DFT results

With vdW-DF2, we obtain for Al4Zr2C5 (R-3m) (+0.75% biaxial strain in the (10-10) plane) a density of states within about 0.4 eV of the Fermi energy of 0.164 states/eV per atom.
Calculations on ScV2B6 (P63/mmc) with DFT (r2SCAN) yield a density of states within about 0.4 eV of the Fermi energy of 0.294 states/eV per atom and an E − E(P6/mmm order, 50% unlike pairs) of -4.473 meV/atom.